DFT results

Task: estimate the r²SCAN result for orthorhombic Pt-Cu compound PtCu5 [Cmmm, No. 65] (+1% uniaxial strain parallel to [001]).
Answer: DOS near EF (about ±0.2 eV) 0.294 states/eV per atom, strain-induced change in total energy 0.382 meV/atom and tension-positive uniaxial stress 1.117 GPa

Q: What does PBEsol give for hexagonal CaCuP (calcium copper phosphide) [P63/mmc, No. 194] (remark: doubtful: the average over energy may be far from the value at the Fermi level itself, and can even change the other way)?
A: The DOS near EF (about ±0.2 eV) is 0.100 states/eV per atom.

Task: estimate the r²SCAN result for a sheet of Ta3NbS8 (+1% biaxial strain in its plane).
Answer: DOS near EF (about ±0.2 eV) 0.598 states/eV per atom, strain-induced change in total energy 3.410 meV/atom and average in-plane stress (tensile positive) 1.652 N/m

Q: What does PBEsol give for monoclinic La5N4Sb [C2/m, No. 12]?
A: The DOS near EF (about ±0.2 eV) is 0.190 states/eV per atom.

Q: What does PBEsol give for trigonal Rh-Cu compound RhCu [P3m1, No. 156]?
A: The DOS near EF (about ±0.2 eV) is 1.040 states/eV per atom, the average Fermi velocity is 3.421 10⁵ m/s, the direction-averaged ωp is 5.782 eV, the ħω_p,ab is 6.105 eV, the c-axis unscreened plasma energy is 5.074 eV and the directionally averaged resistivity–mean free path product is 7.171 10⁻¹⁶ Ω m².

Q: What does PW91 give for hexagonal KGeAsCl2 [P-6m2, No. 187] (at 4.5 GPa)?
A: The DOS near EF (about ±0.2 eV) is 1.049 states/eV per atom.

Q: What does rSCAN give for hexagonal VNbSe4 (vanadium niobium selenide) [P-6m2, No. 187]?
A: The DOS near EF (about ±0.2 eV) is 0.454 states/eV per atom, the DOS spin polarization near EF is 9.92 % and the largest local spin magnetic moment μ_spin is 1.074 Bohr magnetons.

Q: What does r²SCAN give for rhombohedral Pb7Si3 (lead silicide) [R3m, No. 160]?
A: The DOS near EF (about ±0.2 eV) is 0.406 states/eV per atom.

Q: What does PBE give for a freestanding sheet of TaWS4 (tantalum tungsten sulfide) (lattice fixed to that of TaWSe4)?
A: The DOS near EF (about ±0.2 eV) is 0.369 states/eV per atom.

Q: What does PBE+D3 give for Hg [P6/mmm] (+1.6% uniaxial strain along [0001], other dimensions held) (remark: doubtful)?
A: The DOS near EF (about ±0.2 eV) is 0.155 states/eV per atom.

Task: estimate the PBE result for orthorhombic TaMoN2 (tantalum molybdenum nitride) [Pmm2, No. 25] (lattice fixed to that of TaNbN2).
Answer: DOS near EF (about ±0.2 eV) 0.417 states/eV per atom, average Fermi velocity 4.131 10⁵ m/s, direction-averaged ωp 4.457 eV and directionally averaged resistivity–mean free path product 11.73 10⁻¹⁶ Ω m²

Task: estimate the revPBE result for Mn6SnGeC2 [P4/mmm] (remark: doubtful: the average over energy may be far from the value at the Fermi level itself, and can even change the other way).
Answer: DOS near EF (about ±0.2 eV) 0.790 states/eV per atom and DOS spin polarization near EF -37.97 %

Task: estimate the r²SCAN result for CoRh4Al5 [P4/m] (at 20 GPa).
Answer: DOS near EF (about ±0.2 eV) 0.242 states/eV per atom

Task: estimate the PBEsol result for monoclinic Ir2PtNiSi4 (iridium platinum nickel silicide) [Pm, No. 6] (+1.2% (100) biaxial strain).
Answer: DOS near EF (about ±0.2 eV) 0.173 states/eV per atom, strain-induced change in total energy 4.588 meV/atom and average in-plane stress (σxx + σyy)/2 (tensile > 0) 4.449 GPa

Q: What does PBEsol give for tetragonal Mn-Co-Ni compound MnCo4Ni3 [P-4m2, No. 115] (+1.6% (100) biaxial strain)?
A: The DOS near EF (about ±0.2 eV) is 1.172 states/eV per atom, the DOS spin polarization near EF is -35.67 %, the largest local spin magnetic moment μ_spin is 2.746 Bohr magnetons, the strain-induced change in total energy is 3.742 meV/atom and the average in-plane stress (σxx + σyy)/2 (tensile > 0) is 3.580 GPa.

Task: estimate the r²SCAN result for a sheet of NaGaSSe.
Answer: DOS near EF (about ±0.2 eV) 1.355 states/eV per atom